Computed values

Crystal, Symmetry, System, Functional, Remark, Result
Mo(110)-(2×1) with 0.5 ML of O in threefold hollow sites, -, "surface Mo atom (bonded to H, 2 O and 10 Mo, and to As of the adsorbate; 1.0 Å below the adsorbate-free surface's top heavy atom) beside reacted AsH3 (split into AsH (on Mo) and 2 × H (on Mo)), coverage 0.89 × 10¹⁴ cm⁻²", r²SCAN+rVV10, other products may be lower, bond length Mo-H 2.03 Å; shortest bond length Mo-O 2.08 Å; longest bond length Mo-O 2.09 Å; shortest bond length Mo-Mo 2.67 Å; longest bond length Mo-Mo 3.20 Å; bond length Mo-As (to the adsorbate) 2.79 Å
hydroxylated anatase TiO2 (001) (4.7 terminal OH nm⁻²) loaded with 1.6 HCl nm⁻², -, 1.28 nm² supercell, r²SCAN+rVV10, -, mean Bader charge before the modification (surface Ti bonded to 1 Cl of the added atoms) 2.31 e; mean Bader charge after the modification (surface Ti bonded to 1 Cl of the added atoms) 2.32 e; mean length of the intact back bonds to O before the modification (surface Ti bonded to 1 Cl of the added atoms) 1.906 Å; mean length of the intact back bonds to O after the modification (surface Ti bonded to 1 Cl of the added atoms) 1.984 Å
amorphous Si2N2O network, -, "reaction Si-O + NH3 → Si-NH2 + H-O of one molecule with one Si-O bond, at one 1.67 Å bond selected for a low product energy, attacked Si coordinated by 2 O and 2 N, leaving O by 2 Si, Si–O–Si angle 89°", r²SCAN on r²SCAN+rVV10 geometries, "barely checked against measurements; a learned potential made the glass; probably about 0.2 eV too low, to judge by coupled cluster on molecules; a higher saddle may lie on the way", transition-state energy (relative to the free gas and the empty glass) 2.75 eV; activation barrier (from the molecule's lowest state beside the bond) 1.92 eV
monoclinic hafnium oxide, P21/c, "Co-on-Hf substitution (Co_Hf), charge +2, spin 3/2, about C1 symmetry, nucleus: O with 1 Co at 1.90 Å and 3 Hf at 2.17 to 2.29 Å, 1.9 Å from the atom with the most spin", r²SCAN on HSE06 geometries, "a lower, rearranged state exists; the ground state is unsure", quadrupole coupling eQVzz/h of ¹⁷O -5.80 MHz; net spin on the atom (in its Voronoi cell) -0.043 electrons
"InGaZnO4 (amorphous, quench rate = 270 K/ps)", -, hydroxyl's O at interstitial H (charge +1), r²SCAN with a full core hole, such values missed their lab check; a learned potential made the glass; some sites include a lasting rearrangement of the glass, "scatter (1σ) of the shift of the centroid of the O K-edge absorption (over 16 sites) 0.31 eV; shift of the centroid of the O K-edge absorption (relative to the same atom without the defect, mean over the 3 sites where it's bonded to 2 In and 1 Zn) 0.98 eV; shift of the centroid of the O K-edge absorption (relative to the same atom without the defect, mean over the 3 sites where it's bonded to 1 In and 1 Ga) 1.07 eV; shift of the centroid of the O K-edge absorption (relative to the same atom without the defect, mean over the 3 sites where it's bonded to 1 In, 1 Ga and 1 Zn) 1.24 eV"
wurtzite GaN with 4.17% Be and 4.17% Sn on the cation sublattice, -, "unstressed single-domain crystal, disorder represented by a single Ga44Be2Sn2N48 quasirandom cell", hybrid DFT (HSE06), the same calculation in r2SCAN+rVV10 missed its lab check, "piezoelectric constant d33 2.6 pm/V; piezoelectric constant d31 -1.4 pm/V; piezoelectric constant d15 -2.9 pm/V; piezoelectric constant d33,f of a clamped film (along c) 1.97 pm/V"
ring fragment cyclo[C(C(CH3)2)CHCHC(CH3)(O)CHCH] adsorbed on the Ru(10-11) facet, -, -, optB88-vdW//rev-vdW-DF2, the same calculation in rev-vdW-DF2 missed its lab check, "formation energy (against CH4(g), H2O(g) and H2(g)) 6.38 eV"
Al(CH3)3 adsorbed on Rh(111) precovered with 3.0 CH3 per nm², -, 1.01 nm² cell, rev-vdW-DF2, this method missed its lab check on clean surfaces; the search may have missed a lower arrangement of the layer, adsorption energy (negative if bound) -2.10 eV; change in adsorption energy from the clean surface (positive if weaker) 0.12 eV
cubic nickel monoaluminide (NiAl), Pm-3m, "vacancy-mediated migration of Pt, Ni-site substitutional–vacancy pair, vacancy also on the Ni site", RPBE on r²SCAN geometries, the same calculation in r2SCAN missed its lab check, activation energy of diffusion at a fixed vacancy concentration 2.53 eV
Gd-substituted m-phase Hf0.5Zr0.5O2 (P21/c) with a Gd cation fraction of 6.25% and a compensating O-vacancy fraction of 1.56%, -, "lattice-matched to the polar phase's (001) plane under +3% biaxial strain, own minimum-energy orientation, cation disorder from a single Hf15Zr15Gd2O63 SQS", r²SCAN+rVV10, -, effective coordination number of Gd 6.7; mean bond length of Gd 2.304 Å; effective coordination number of Hf 6.5; mean bond length of Hf 2.128 Å; effective coordination number of Zr 6.5; mean bond length of Zr 2.143 Å
gaseous W(CO)4(NCMe), -, name: (acetonitrile)tetracarbonyltungsten, binary-encounter-Bethe (BEB) theory on Hartree-Fock orbitals with an ωB97M-V threshold, not checked against measurements; its ionization threshold is unsure; Hartree-Fock's electronic state may differ from DFT's, "electron-impact ionization rate coefficient (Maxwellian electrons, kT = 2 eV) 2e-15 m³/s; electron-impact ionization rate coefficient (Maxwellian electrons, kT = 3 eV) 9.3e-15 m³/s; electron-impact ionization rate coefficient (Maxwellian electrons, kT = 5 eV) 4e-14 m³/s; electron-impact ionization rate coefficient (Maxwellian electrons, kT = 10 eV) 1.7e-13 m³/s"
"amorphous multicomponent oxide with In, Ga and Zn cations in a mole ratio of 1:3:2", -, O atom (of those within 4 Å) whose 1s level changes most at interstitial H (charge -1), LAK on r²SCAN geometries, such values missed their lab check; a learned potential made the glass; some sites aren't minima in HSE06; some sites include a lasting rearrangement of the glass; most sites probably have a lower form, "size of the quadrupole coupling C_Q of ¹⁷O (mean over the 3 sites where it's bonded to 1 In, 1 Ga and 2 Zn) 2.78 MHz"